Computed values

Within r2SCAN+SOC, BaCaMgBi2 [Cmc21] (remark: The undoped crystal's own electrons and holes change the coefficient by 10 μV/K or more up to 10¹⁸ per cm³ at 300 K, up to 10¹⁹ at 600 K and up to 10²⁰ at 900 K, and the second set's often at heavier doping and lower temperature too. Those values, of which some even have their sign reversed, hang on the gap, and on giving electrons and holes the same relaxation time. r2SCAN usually makes a gap too narrow. HSE06 gives these bands a gap of 0.11 eV) is found to have an intrinsic S at T = 300 K (DOS scattering model) of 115 uV/K, an intrinsic S at T = 600 K (DOS scattering model) of 54 uV/K and an intrinsic S at T = 900 K (DOS scattering model) of 27 uV/K.
Within r2SCAN+U, NiTaO4 [I41md] (temp. 300 K) is found to have an upper cut-off frequency enclosing 50% of the integrated spectral thermal conductivity κ(ω) for 100 nm grains of 100 cm-1 and an upper cut-off frequency enclosing 90% of the integrated spectral thermal conductivity κ(ω) for 100 nm grains of 287 cm-1.
Within r²SCAN, Zr3O3N2 [Cm] is found to have a high-frequency relative permittivity of 5.42, an ionic dielectric constant ε_ion of 13.9, an optical refractive index of 2.33, a birefringence of 0.246, a below-gap reflectance of 0.159 and an α_el of 16.3 Å³ per formula unit.
Within r2SCAN+rVV10 and r2SCAN, Tl5Se2I [I4/mcm] is found to have a band center of the strongest IR absorption of 65 cm-1, an absolute infrared intensity of the most intense band of 587 km/mol, a ΣI_IR of 1656 km/mol and an ω_LO,max of 131 cm-1.
Within r²SCAN, Y4O4S3 [Amm2] is found to have a Raman shift of the strongest line of 416 cm-1, a percent area of the most intense Raman band of 82, a scattering efficiency of the strongest Raman line of 16000 ×10⁻⁹ per cm per sr, a Raman efficiency summed over all modes of 20000 ×10⁻⁹ per cm per sr and an average electronic permittivity ε_el of 5.47.
Within HSE06+SOC, anti-K2NiF4-type Ca4Bi2O is found to have an undoped electrical conductivity over relaxation time along the a axis at 600 K of 0.00078 ×10¹⁸ per Ω m s, an undoped electrical conductivity over relaxation time along the a axis at 900 K of 0.024 ×10¹⁸ per Ω m s, an undoped electrical conductivity over relaxation time along the c axis at 600 K of 0.00033 ×10¹⁸ per Ω m s and an undoped electrical conductivity over relaxation time along the c axis at 900 K of 0.011 ×10¹⁸ per Ω m s.
Within r²SCAN, calcium zirconium trioxide [R3c] is found to have a Ca RMS displacement per axis at 298 K of 0.080 Å, a Zr RMS displacement per axis at 298 K of 0.059 Å and an O RMS displacement per axis at 298 K of 0.081 Å.
ZnMnGa4S8 [P-4] was studied in r²SCAN, where its Zn phonon band center equals 143 cm-1, its Mn phonon band center equals 168 cm-1, its Ga phonon band center equals 183 cm-1 and its S phonon band center equals 265 cm-1.
Within r²SCAN, Sr2LaSbO6 [R-3] is found to have a Sr phonon band center of 122 cm-1, a La phonon band center of 150 cm-1, a Sb phonon band center of 243 cm-1 and an O phonon band center of 378 cm-1.
Within r²SCAN, RuAsP [P2/m] (temp. 300 K) is found to have an upper cut-off frequency enclosing 50% of the integrated spectral thermal conductivity κ(ω) for 100 nm grains of 139 cm-1 and an upper cut-off frequency enclosing 90% of the integrated spectral thermal conductivity κ(ω) for 100 nm grains of 252 cm-1.
Within HSE06, the inner-shell 3d5/2 electrons of Ge atoms in sillenite-type Bi12GeO20 is found to have a binding energy below the valence band edge of 28.12 eV.
Within r²SCAN, double perovskite La2MgIrO6 is found to have a F_vib including zero-point energy at 50 K of 59 meV/atom, a F_vib including zero-point energy at 100 K of 57 meV/atom, a F_vib including zero-point energy at 200 K of 46 meV/atom, a F_vib including zero-point energy at 298 K of 28 meV/atom, a F_vib including zero-point energy at 600 K of -67 meV/atom and a F_vib including zero-point energy at 1000 K of -249 meV/atom.
ordered Ba0.5Sr0.5V2N4 [P-31m] was studied in r²SCAN, where its static relative permittivity equals 18.1.
Ca3Sn2S7 [P63] (at 600 K) was studied in r2SCAN+rVV10, where its a-axis phonon thermal conductivity κ_ph equals 1.0 W m⁻¹ K⁻¹, its lattice thermal conductivity along the b axis equals 1.0 W m⁻¹ K⁻¹ and its c-axis lattice thermal conductivity equals 2.4 W m⁻¹ K⁻¹.
Within HSE06+SOC, copper tungsten selenide [I-42m] is found to have a S_a (undoped, 900 K) of 681 uV/K and a c-axis Seebeck coefficient α_c (undoped, T = 900 K) of 143 uV/K.
Al4CON2 [I-42m] was studied in r²SCAN (remark: without LO-TO splitting), where its maximum zone-center phonon frequency (no LO-TO splitting) equals 838 cm-1.